DFT results

[optB88-vdW] ordered In0.75Ga0.25Se (Pm), two-dimensional structure, number of layers: 1 (remark: doubtful): electron affinity = 4.8 eV